r²SCAN+rVV10 gives C5H3ClCuNS in P21/c a nearest neighbours (C–H) of 1.08 Å, a nearest neighbours (C–N) of 1.34 Å, a nearest neighbours (C–C) of 1.38 Å, a nearest neighbours (C–Cl) of 1.73 Å, a nearest neighbours (C–S) of 1.75 Å and a nearest neighbours (Cu–N) of 1.96 Å.
r²SCAN+rVV10 gives C<sub>17</sub>H<sub>16</sub>Br<sub>2</sub>N<sub>2</sub> in P2<sub>1</sub> a nearest neighbours (C–H) of 1.08 Å, a nearest neighbours (C–C) of 1.38 Å, a nearest neighbours (C–N) of 1.42 Å and a nearest neighbours (C–Br) of 1.90 Å.
DFT-r2SCAN predicts that RhFe<sub>4</sub>Hf<sub>5</sub> in P4/mmm has a nearest neighbours (Hf–Fe) of 2.69 Å and a nearest neighbours (Hf–Rh) of 2.80 Å.
DFT-r2SCAN gives Nb2Al in P42/mnm a nearest neighbours (Nb–Nb) of 2.55 Å and a nearest neighbours (Al–Al) of 2.69 Å.
r²SCAN+U gives IrNiAsO<sub>6</sub> in P-31c a nearest neighbours (As–O) of 1.85 Å, a nearest neighbours (Ir–O) of 1.95 Å and a nearest neighbours (Ni–O) of 2.10 Å.
DFT-r2SCAN gives CuNiMgSc in F-43m a nearest neighbours (Mg–Ni) of 2.71 Å, a nearest neighbours (Sc–Cu) of 2.71 Å and a nearest neighbours (Sc–Ni) of 2.71 Å.
DFT-r2SCAN predicts that TaPt8Zn2 in C2/m has a nearest neighbours (Pt–Zn) of 2.65 Å and a nearest neighbours (Ta–Pt) of 2.73 Å.
r²SCAN+rVV10 gives Sc<sub>3</sub>Te<sub>4</sub> in Pbam a nearest neighbours (Sc–Te) of 2.90 Å.